First-principles data

PBEsol on HSE06 geometries run on HfZrO4 in Pc, Ti on Hf's site next to Y on Hf's site, polar orthorhombic phase, Hf and Zr in alternate (001) planes, charge 0, spin 1/2, about C1 symmetry, nucleus: Ti with 7 O at 1.87 to 2.35 Å, part of the defect, 2.14 Å from the atom with the most spin (remark: not checked against measurements; a lower, rearranged state exists) finished: ⁴⁷Ti quadrupolar coupling constant = 34.8 MHz